Simulation summary

When Au7Co (space group Fm-3m) (at the lattice parameters of Ir7Co) is calculated with HSE06, the net magnetization is 0.26 μB/atom.

When IrNi5 (space group P-62m) (at 8 GPa) is calculated with HSEsol, the net magnetization is 0.81 μB/atom.

We ran r2SCAN on Mn3Pt2Fe3 (space group R-3m) (remark: not the ground state) and found that its net magnetization is 2.59 μB/atom.

We ran r2SCAN on Ta2CrFe (space group Pm-3m) (remark: doubtful: the run may have ended in a false, metastable or unconverged electronic or spin state) and found that its net magnetization is 0.21 μB/atom.

When In2PbFeCl6 (space group R-3) (uniaxial strain ∥ [11-20]: -2.4%, transverse dimensions constant) is calculated with PBEsol, the net magnetization is 0.40 μB/atom.

When Ga2CrTeO8 (space group Cmmm) ((001) biaxial strain, ε = +2.4%) is calculated with LDA (VWN), the net magnetization is 0.17 μB/atom.

We ran r2SCAN on TiFe5 (space group F-43m) (remark: doubtful) and found that its net magnetization is 1.93 μB/atom.

When CsK2MnSe4 (space group I-42m) is calculated with mBJ, the net magnetization is 0.25 μB/atom.

When RbSbV2O6 (space group I-42m) is calculated with LAK, the net magnetization is 0.20 μB/atom.

We ran WC on CsCrTe2 (space group R3m) ((0001) biaxial strain, ε = +1%) and found that its net magnetization is 0.75 μB/atom.

We ran r2SCAN on CrPb4S2Te3 (space group I4mm) and found that its net magnetization is 0.39 μB/atom.

We ran r2SCAN+rVV10 on L12 CrPd3 ((001)-plane biaxial strain: +1.6%, cell clamped out of plane) and found that its net magnetization is 0.00 μB/atom.

We ran PBEsol+SOC on KYNiCl6 (space group P312) and found that its net magnetization is 0.22 μB/atom.

We ran r2SCAN+SOC on HoKSe2 (space group R-3m) (at the lattice parameters of HoTlSe2) and found that its net magnetization is 0.99 μB/atom.

We ran PBEsol on URuIn5 (space group P4/mmm) (remark: not the ground state) and found that its net magnetization is 0.32 μB/atom.

We ran rev-vdW-DF2+SOC on MgZrCoIn (space group F-43m) (on the lattice of MgZrIrIn) (remark: doubtful) and found that its net magnetization is 0.00 μB/atom.

When hcp nickel (under uniaxial strain of +3% in the [0001] direction) is calculated with WC, the net magnetization is 0.61 μB/atom. In the lab, unstrained Ni (fcc, Fm-3m) shows a saturation moment per atom of 0.616 μB (ground state, T = 0).

We ran HSE06 on YMn3Ga9 (space group C2/m) (under uniaxial strain of +3% in the [001] direction) and found that its net magnetization is 0.72 μB/atom.

We ran rMS-RPBEl on Mn3N (space group P6322) and found that its net magnetization is 2.20 μB/atom.

When PuCo2 (space group Fd-3m) is calculated with PBEsol (remark: doubtful), the net magnetization is 1.10 μB/atom.

When TiBrI2 (space group Ama2) (under uniaxial strain of +1% in the [010] direction) is calculated with rVV10 (remark: doubtful: the k-mesh, or the interpolation on it, may be too coarse), the net magnetization is 0.04 μB/atom.

When Ir3Fe (space group Cmcm) is calculated with N12, the net magnetization is 0.00 μB/atom.

When MnRuCoGa (space group R3m) is calculated with PBEsol (remark: doubtful), the net magnetization is 0.00 μB/atom.

We ran r2SCAN on Rh5Ni3 (space group Cmmm) (on the lattice of Cu5Ni3) and found that its net magnetization is 0.52 μB/atom.

We ran PBEsol on Y3MnAl3Si2 (space group P-62m) and found that its net magnetization is 0.21 μB/atom.

We ran PBEsol on MnFe2PtNi2 (space group P4mm) (remark: doubtful) and found that its net magnetization is 0.00 μB/atom.

We ran PBEsol on CsMnCl3 (space group Pm-3m) (+3% biaxial strain in the (001) plane) and found that its net magnetization is 0.00 μB/atom.

When V2AgO6 (space group P-1) is calculated with PBEsol, the net magnetization is 0.11 μB/atom.

When Cs2CrOBr5 (space group I4mm) is calculated with ωB97X, the net magnetization is 0.11 μB/atom.

We ran LDA on WCr2PtC (space group P4/mmm) ((001) biaxial strain, ε = -0.5%) and found that its net magnetization is 0.00 μB/atom.

We ran r2SCAN+rVV10 on CoNiCl6 (space group R3m) and found that its net magnetization is 0.12 μB/atom.

When manganese tungstate (space group P2/c) is calculated with PBEsol+U, the net magnetization is 0.83 μB/atom.